DFT results

monoclinic HfO2 [P21/c], F on O's site next to interstitial F, charge 0, on the O site with 3 Hf at 2.04 to 2.14 Å, atom: F with 1 F at 2.21 Å, 3 Hf at 2.24 to 2.47 Å and 7 O at 2.36 to 2.85 Å, part of the defect
functional: r2SCAN ΔSCF
remark: such values missed their lab check, which had only other elements
F 1s core-level shift with respect to F_O in the +1 charge state: -1.81 eV
initial-state term of ΔE_B(F 1s) (reference: F on the O site, defect charge +1): -1.63 eV
final-state contribution to the F 1s core-level shift relative to F on the O site in charge state +1: -0.18 eV

(101) surface of α-cristobalite SiO2 with a single-silanol density of 4.9 nm⁻², F atom (bonded to Si of the surface) of reacted PF5 (split into F4HOP (with OH from the slab, with no bond to the surface) and F (on Si)), coverage = 0.61/nm2
functional: HSE06 ΔSCF on r2SCAN+rVV10 geometries
remark: not checked against measurements; other products may be lower
F 1s binding energy shift relative to the average over inequivalent F atoms bonded to P in gas-phase PF5: -2.41 eV

amorphous Al2O3 with 7.2 OH per nm², F atom (bonded to Ti; one of 3 alike) of intact adsorbed TiF4, coverage 0.90 per nm²
functional: r2SCAN ΔSCF on r2SCAN+rVV10 geometries
remark: not checked against measurements; one small patch, and a learned potential made the glass; the surface is metastable, as it has a lower form; partly dissociated, with a bond stretched by over 18%; a bond of the surface opens
F 1s binding energy shift relative to F bonded to Ti in gas-phase TiF4: -3.59 eV
initial-state part of BE(F 1s) − BE(1s of Ti-bonded F in TiF4 gas): -2.26 eV
final-state relaxation contribution to the F 1s chemical shift from fluorine bonded to titanium in the free TiF4 molecule: -1.33 eV

bare Si(100), with buckled dimers (p(2×2)), F atom (bonded to Si of the surface) of reacted SiF4 (split into F3Si (on Si) and F (on Si)), coverage 0.85 per nm²
functional: HSE06 ΔSCF on r2SCAN+rVV10 geometries
remark: not checked against measurements; other products may be lower
F 1s binding energy shift relative to F bonded to Si in gas-phase SiF4: -4.17 eV